Sb4SeTe5 (P1, #1), neutral Te-on-Sb antisite (site 3 of 4), periodic cell with 30 atoms
functional: GGA-PBE
mean outward shift of the defect site's first shell of neighbours: 0.053 Å
largest shift of a host atom: 0.391 Å